Computed values

Within HSE06, cubic Li2ZrY in Fm-3m, cubic (in the unit cell of YZrZn2) (remark: doubtful) is found to have a Fermi-surface average of vF of 3.100 10⁵ m/s.